Computed values

formula, case, method, remark, WF shift vs. uncoated substrate [eV]
bare Cu(100) surface, "ordered monolayer of the thiol C12H10S (R-SH → RS* + ½ H2, R = biphenyl-4-yl), areal density 4.51 nm⁻², 2-molecule supercell", BEEF-vdW on rev-vdW-DF2 geometries, this kind of calculation missed its lab check; without the metal adatoms that real thiolates bind; such changes were mostly too negative, -1.17